Simulation summary

## Sc2Ag (Pnma)
DFT-r2SCAN results
width of hyperbolic range: 0.00 eV
mean interband ε2 from 800 to 2500 nm: 33

## TlCeGeS₄ (P-1)
r2SCAN+rVV10 results
nearest neighbours (Ge–S): 2.18 Å
nearest neighbours (Ce–S): 2.87 Å
nearest neighbours (Tl–S): 3.18 Å

## BaSc3(BO3)4 (R32)
DFT-r2SCAN results
quadrupole coupling size (Sc): 13.9 MHz
highest NQR line (Sc): 2.95 MHz

## PuTaO₆ (C2/m)
DFT-HSE06 results
calculated least direct gap: 2.24 eV

## α2-Au₃Zn
DFT-r2SCAN results
remark: metallic, and in good metals electrons carry most of the heat
bulk over shear modulus: 4.17
longitudinal sound speed: 3.41 km/s
transverse sound speed: 1.45 km/s
mean sound speed: 1.64 km/s
Debye temperature: 192 K
minimum lattice thermal conductivity: 0.54 W/(m K)

## Rb₂LiCuCl₆ (Fm-3m)
DFT-r2SCAN results
electrons per atom (filled shells, Rb 4p): 6.0
band centre from the valence band top (filled shells, Rb 4p): -8.50 eV
electrons per atom (filled shells, Cu 3d): 9.1
band centre from the valence band top (filled shells, Cu 3d): -3.34 eV
electrons per atom (filled shells, Cl 3p): 5.6
band centre from the valence band top (filled shells, Cl 3p): -1.47 eV

## Ti₂V₂Ni (I4/mmm)
DFT-r2SCAN results
nearest neighbours (V–V): 2.56 Å
nearest neighbours (Ti–Ni): 2.62 Å

## Na₅CuAs₂ (P6₃/mmc)
DFT-r2SCAN results
quadrupole coupling size (As): 1.09 MHz
highest NQR line (As): 0.546 MHz

## Sr₂Cu₄SnAs₃ (P-4m2)
DFT-r2SCAN results
mean Bader charge (Sr): 1.41 e
mean Bader charge (Cu): -0.03 e
mean Bader charge (Sn): 0.03 e
mean Bader charge (As): -0.91 e

## Mg₅Au₃ (I4/mcm)
DFT-r2SCAN results
width of hyperbolic range: 0.00 eV
mean interband ε2 from 800 to 2500 nm: 69

## Cu3Fe4CmO12 (Im-3)
r2SCAN+U results
formation energy: -1.54 eV per atom

## Ba₂MgAg₇ (P-4m2)
DFT-r2SCAN results
nearest neighbours (Ag–Ag): 2.75 Å
nearest neighbours (Mg–Ag): 2.80 Å
nearest neighbours (Ba–Ag): 3.52 Å